DFT results

Q: What does PET-MAD-S 1.6 (machine-learned potential) give for CsRb2Au3Sb2 (space group C2/m)?
A: The volume is 34 Å3/atom.

Q: What does MACE-MPA-0 (machine-learned potential) give for Zr3RuZn2 (space group #164)?
A: The lowest zone-center optical phonon frequency (negative if imaginary) is 78.77 cm⁻¹.

Q: What does r2SCAN give for Zr5TaRu8Al2 (space group #10)?
A: The volume is 16 Å3/atom.

Q: What does LDA give for Cu2ZnSnSeTe3 (space group #8)?
A: The density of states within about 0.4 eV of the Fermi energy is 0.181 states/eV per atom.

Q: What does PBEsol give for Nb3PS6 (space group #11)?
A: The density of states within about 0.4 eV of the Fermi energy is 0.419 states/eV per atom.

Task: estimate the PBEsol result for Sc3Te2Se2(110) (space group #12) (7.4 Å thick film).
Answer: theoretical E_gap 0.0 eV

Task: estimate the r2SCAN result for neutral O at an interstitial site in HfTaNbN3 (space group #156) (48 atoms/cell).
Answer: density of states within about 0.4 eV of the Fermi energy 0.272 states/eV per atom

Q: What does PET-MAD-S 1.6 (machine-learned potential) give for RuPdAs (space group F-43m)?
A: The isotropic shear modulus μ (Hill approximation) is 77.09 GPa, the Young's modulus (Voigt–Reuss–Hill average) is 201.9 GPa, the c11 is 334.0 GPa, the c12 is 98.08 GPa, the c44 is 57.61 GPa and the Poisson's ratio (Hill) is 0.310.

Task: estimate the HISS result for the (010) surface of Sc2Ge2Se5 (space group Cm) (8.2 Å film) (remark: doubtful: it includes the strain energy of another functional's geometry).
Answer: surface formation energy 0.3 J/m2

Q: What does HSE06 give for NaO(010) (space group #71) (9.7 Å thick film)?
A: The nearest-neighbor distance averaged over all atoms is 1.881 Å, the slab thickness d between the centres of the outermost atoms is 8.441 Å and the shortest interatomic distance is 1.499 Å.

Task: estimate the r2SCAN+SOC result for Cu substituting for Ga in Sc3NiGa2Al3 (space group P31m) (1 in 6).
Answer: density of states within about 0.4 eV of the Fermi energy 0.346 states/eV per atom

Task: estimate the LDA result for ordered In0.25Al0.75As0.25Sb0.75(010) (space group #8) (10.8 Å thick film).
Answer: VBM depth below vacuum 5.0 eV